Calculated properties

At the r²SCAN+U+rVV10 shifted to the HSE06 gap level, K3AgMn2Br8 in P-3m1 shows a refractive index at long wavelengths of 1.76, an electronic permittivity of 3.10, a refractive index at 589 nm of 1.80, a birefringence at long wavelengths of 0.038, a birefringence at 589 nm of 0.039 and a Abbe number of 26.
According to r²SCAN+U, Cs₃TlNi₂F₉ in P3̄m1, No. 164 has a calculated band gap of 0.24 eV.
At the r²SCAN+rVV10 level, CsRb₂TlBr₄ in P2/m, No. 10 shows a volume of 40.7 Å³ per atom.
According to r2SCAN, CaPtAl₂ in Cmcm, No. 63 has a shear modulus of 45.8 GPa, a Young's modulus of 112 GPa, a Poisson ratio of 0.23, a density of 6.01 g/cm³, a hydrostatic bulk modulus of 63.4 GPa and a universal anisotropy index of 0.72.
At the GW (G₀W₀@r²SCAN) level, ordered Cd₀.₅Zn₀.₅Te in Cm, No. 8 shows a calculated least direct gap of 2.04 eV, a quasiparticle weight at valence top of 0.78, a quasiparticle weight at conduction bottom of 0.80, a calculated band gap with spin-orbit coupling of 1.79 eV and a calculated least direct gap with spin-orbit coupling of 1.79 eV.
At the r²SCAN+U level, Fr₂AgNiF₆ in I4/mmm, No. 139 shows a hole mass (in the ab plane) of 3.4 m_e and a hole mass (along c) of 0.82 m_e.
At the r2SCAN level, SrPdPt2Ga4 in R-3m shows a nearest neighbours (Pt–Ga) of 2.61 Å, a nearest neighbours (Pd–Ga) of 2.65 Å and a nearest neighbours (Sr–Ga) of 3.20 Å.
At the r²SCAN+rVV10 level, Rb₂Li₄BiSb in Pmm2, No. 25 shows an electrons per atom (filled shells, Sb 5s) of 1.7, a band centre from the valence band top (filled shells, Sb 5s) of -8.24 eV, an electrons per atom (filled shells, Sb 5p) of 4.9 and a band centre from the valence band top (filled shells, Sb 5p) of -1.34 eV.
At the r²SCAN+rVV10 level, Ca2SnSb4 in P-4m2 shows a band centre from the Fermi level (filled shells, Sb 5p) of -2.48 eV.
At the r2SCAN level, YMg5Au6 in P2/m shows a formation energy of -0.65 eV per atom.
According to r2SCAN, Sc4Co3Ag in P4/mmm (remark: metallic, and in good metals electrons carry most of the heat) has a bulk over shear modulus of 1.72, a longitudinal sound speed of 5.38 km/s, a transverse sound speed of 3.08 km/s, a mean sound speed of 3.42 km/s, a Debye temperature of 398 K and a minimum lattice thermal conductivity of 0.98 W/(m K).
At the r²SCAN+rVV10 shifted to the HSE06 gap level, CsKGeS₃ in C2/m, No. 12 shows an onset of direct absorption at 1 per μm of 3.68 eV, a calculated onset above band gap of 0.33 eV, an onset of direct absorption at 10 per μm of 4.33 eV, a direct absorption at 589 nm of 0.00 per μm and an efficiency of an ideal solar cell 0.5 μm thick by direct absorption of 0.5 %.
At the r2SCAN level, NbVPd in P1̄, No. 2 shows a volume of 15.3 Å³ per atom.
At the r²SCAN+rVV10 level, CaSn₂Bi₂ in R3̄m, No. 166 shows a resistivity times mean free path along worst axis of 271 ×10⁻¹⁶ Ω m².
At the r2SCAN level, ZnNb2Se4 in C2/m shows an elastic constant (C11) of 122 GPa, an elastic constant (C12) of 46.0 GPa, an elastic constant (C13) of 51.6 GPa, an elastic constant (C22) of 148 GPa, an elastic constant (C23) of 61.2 GPa and an elastic constant (C33) of 144 GPa.
According to r2SCAN, Ba₂ZnTeO₆ in Fm3̄m, No. 225 has a bulk over shear modulus of 2.21, a longitudinal sound speed of 5.54 km/s, a transverse sound speed of 2.94 km/s, a mean sound speed of 3.29 km/s, a Debye temperature of 411 K and a minimum lattice thermal conductivity of 1.1 W/(m K).
According to r²SCAN+U, La₂AcPuO₈ in P2/m, No. 10 has a formation energy of -3.27 eV per atom.
According to r2SCAN, CaGd₂O₄ in Cmcm, No. 63 has a mean Bader basin volume (Ca) of 12.4 Å³, a mean Bader basin volume (Gd) of 14.6 Å³ and a mean Bader basin volume (O) of 15.3 Å³.
According to r2SCAN, SrLaPd₂P₂ in P3̄m1, No. 164 has a field gradient Vzz (Sr) of -3.40 ×10²¹ V/m², a field gradient's asymmetry (Sr) of 0.00, a quadrupole coupling size (Sr) of 25.1 MHz, a highest NQR line (Sr) of 4.18 MHz, a field gradient Vzz (La) of -2.37 ×10²¹ V/m² and a field gradient's asymmetry (La) of 0.00.
At the HSE06 level, LiAu(IO₃)₄ in P1̄, No. 2 shows a calculated least direct gap of 3.21 eV, a calculated band gap with spin-orbit coupling of 3.15 eV and a calculated least direct gap with spin-orbit coupling of 3.26 eV.
According to r2SCAN, Zr₅CuPb₃ in P6₃/mcm, No. 193 has an elastic constant (C11) of 208 GPa, an elastic constant (C12) of 76.7 GPa, an elastic constant (C13) of 55.6 GPa, an elastic constant (C33) of 197 GPa and an elastic constant (C44) of 61.8 GPa.
According to r²SCAN+rVV10, ordered Rb₀.₅Li₀.₅Br in Cmcm, No. 63 has a bulk over shear modulus of 2.35, a longitudinal sound speed of 2.91 km/s, a transverse sound speed of 1.52 km/s, a mean sound speed of 1.70 km/s, a Debye temperature of 162 K and a minimum lattice thermal conductivity of 0.34 W/(m K).
According to r²SCAN+rVV10, K₂Mg₃SiAs₄ in C222, No. 21 has an electron effective mass of 0.46 electron masses.
According to r²SCAN+U, Li₂CrO₂F in P3̄m1, No. 164 has a formation energy of -2.67 eV per atom.